{"compound": "monoclinic Ca12SnSi3O4", "space_group": "Pm", "method": "DFT (r2SCAN)", "average nearest-neighbor distance around Si (CN = 12) [Å]": 3.346, "average nearest-neighbor distance around Sn (CN = 12) [Å]": 3.376}
{"compound": "orthorhombic TiTaNi2AlSi3", "space_group": "Pmm2", "method": "DFT (r2SCAN)", "average nearest-neighbor distance around Si (CN = 12) [Å]": 2.720}